PET-MAD-S 1.6 (machine-learned potential) gives Sc2GaAl3N6 (P3m1, trigonal) a lowest zone-center optical phonon frequency (negative if imaginary) of 103.8 cm^-1, a direction-averaged lattice contribution to the thermal conductivity at 300 K of 11.43 W m-1 K-1, an in-plane (⊥ c) lattice thermal conductivity at 300 K of 11.95 W m-1 K-1, a c-axis phonon thermal conductivity κph at T = 300 K of 10.38 W m-1 K-1 and an isotropic average of the lattice thermal conductivity tensor at 300 K in the absence of isotopic disorder of 11.49 W m-1 K-1.

PBEsol predicts that Pd5SiP (P4/mmm) has a lowest zone-center optical phonon frequency (negative if imaginary) of 82.96 cm^-1.

BEEF-vdW predicts that tiemannite (HgSe) (+1% (110) biaxial strain) has a lowest zone-center optical phonon frequency (negative if imaginary) of 100.2 cm^-1.

PBEsol predicts that Cr3Si-type Ti3Pt (sheared by +3% between the [001] and [110] axes) has a lowest zone-center optical phonon frequency (negative if imaginary) of 115.3 cm^-1.

PBEsol predicts that zinc blende InSb (-2% uniaxial strain parallel to [110]) has a lowest zone-center optical phonon frequency (negative if imaginary) of 174.4 cm^-1, a direction-averaged lattice contribution to the thermal conductivity at 300 K of 13.50 W m-1 K-1 and an isotropic average of the lattice thermal conductivity tensor at 300 K in the absence of isotopic disorder of 13.59 W m-1 K-1. Experimentally, unstrained InSb (F-43m) has a thermal conductivity of 0.17 W/(cm K) (273 K).

PBEsol predicts that B5N3PAs (Imm2, orthorhombic) (8 GPa) has a lowest zone-center optical phonon frequency (negative if imaginary) of 165.0 cm^-1.

HSE06 gives Mg4As2O (I4/mmm) a lowest zone-center optical phonon frequency (negative if imaginary) of 123.2 cm^-1.

r2SCAN predicts that AgInTe2O8 (C2/m, monoclinic) (ε_biax = +3% in the (001) plane, all other strains zero) has a lowest zone-center optical phonon frequency (negative if imaginary) of 46.29 cm^-1.

PET-OMat-S (machine-learned potential) predicts that La3Au (P4/mmm, tetragonal) has a lowest zone-center optical phonon frequency (negative if imaginary) of 46.98 cm^-1.

PET-OMat-S (machine-learned potential) predicts that Zr2Sn (P63/mmc) has a lowest zone-center optical phonon frequency (negative if imaginary) of 37.30 cm^-1.

r2SCAN gives MgHfN2 (I-42d) a lowest zone-center optical phonon frequency (negative if imaginary) of 163.4 cm^-1, an orientationally averaged electronic relative permittivity εr,∞ of 5.303, an orientationally averaged refractive index in the long-wavelength limit of 2.303 and an extraordinary minus ordinary refractive index of 0.096.

PBEsol gives ordered Ba0.5Ca0.5F2 (Cmc2_1, orthorhombic) a lowest zone-center optical phonon frequency (negative if imaginary) of 64.37 cm^-1, an orientationally averaged electronic relative permittivity εr,∞ of 2.307 and an orientationally averaged refractive index in the long-wavelength limit of 1.519.